amorphous In-Zn oxide (In:Zn = 2:1), H atom (neighbours Zn at 1.61 Å (which has 3 O), Zn at 1.74 Å (4 O); nearest O at 2.57 and 2.63 Å) at interstitial H (charge -1; as H on metal; nearest metals Zn at 1.6 Å, Zn at 1.7 Å, In at 3.0 Å, Zn at 3.3 Å and In at 3.4 Å) by HSE06 on r2SCAN geometries (remark: such values missed their lab check, which had only other elements; a learned potential made the glass; usually not the lowest form at this charge) → quadrupole coupling C_Q of ²H 0.055 MHz, field-gradient asymmetry η 0.62
O-doped stepped Ru(10-15) (one substitutional dopant in the top plane), off-site relaxation of O by RPBE on rescaled rev-vdW-DF2 geometries (remark: the same calculation in rev-vdW-DF2 missed its lab check on pure metals) → substitution energy (O taken from gaseous H2O minus H2, Ru returned to solid Ru) 0.41 eV, segregation energy (from the like site 3.9 Å deep, negative if this site is favored) -3.52 eV
Y_Hf–V_O pair at the 180° (010) DW in polar o-phase Hf0.5Zr0.5O2 (Pca2_1), wall: locally Pbca with tetragonal pattern reversed and polar layers in register, cation order: alternating planes along c, charge: +1, defect positions: (0, 0, 0) and (0.25, -0.25, -0.25) in nonpolar parent cell, site: O (CN 3), wall area per complex: 53 Å², wall motion: O crosses cation plane by r2SCAN on r2SCAN+rVV10 geometries (remark: not checked against measurements; the defect partly reverses its neighbours; the defect changes its form as the wall passes; a layer can be half reversed, so the wall's places are only nominal; the defect's form is only metastable; a lower path may be missing; a well on the path isn't counted; an upper bound; uncorrected for its images' field, which can attract the wall) → barrier for the wall to step through the defect (easier direction) 1.237 eV, barrier for the wall to step through the defect (harder direction) 1.256 eV, highest overall climb for the wall to pass the defect (easier direction) 1.305 eV, highest overall climb for the wall to pass the defect (harder direction) 1.413 eV
gaseous Te(SiMe3), name: (trimethylsilyl)tellurium by ωB97M-V//ωB97X-D3(BJ) → change in the cation's energy on relaxing from the neutral's geometry -0.22 eV, change in the anion's energy on relaxing from the neutral's geometry -0.14 eV